PBE gives Co3Ge2S2 (space group R-3m) a density of states within about 0.4 eV of the Fermi energy of 0.553 states/eV per atom, a DOS spin polarization near E<sub>F</sub> of 11.04 % and a largest atomic spin magnetic moment of 0.188 Bohr magnetons. rev-vdW-DF2 gives W2Mo2SeTe7 (space group Pm) a density of states within about 0.4 eV of the Fermi energy of 0.319 states/eV per atom.